DFT results

| Compound | Space group | Method | Calculated distance of the optical gap E_opt from 5.2 eV [eV] |
|---|---|---|---|
| orthorhombic LiAlSeBr2 | No. 20 | derived from G0W0 with the Bethe-Salpeter equation (from r2SCAN) | 0.12 |
| tetragonal LiOH | No. 129 | derived from G0W0 with the Bethe-Salpeter equation (from r2SCAN) | 1.71 |
| cubic KMgCl3 | - | derived from G0W0 with the Bethe-Salpeter equation (from r2SCAN) | 1.94 |
| antifluorite Na2S | No. 225 | derived from G0W0 with the Bethe-Salpeter equation (from r2SCAN) | 0.88 |